DFT results

crystal; symmetry; system; method; result
AgAl (11-20); R-3m; t_film = 10.4 Å; PBEsol; calculated band gap 0.00 eV
Ti2CrN3; Immm; -; PET-OMat-S (machine-learned potential); volume 9.3 Å³ per atom
Si6C5Ge; Cm; substitutional Ga impurity at the Si site (GaSi) (site 2 of 6), 5.56% Ga-doped; GFN1-xTB (tight binding); density of states within about 0.4 eV of the Fermi level 0.108 states/eV per atom
β-Si3N4; P63/m; C substituting for N (site 1 of 2), 6.25% C; PBEsol; "net spin moment of the cell 0.999 μB; largest spin moment on one atom 0.349 μB"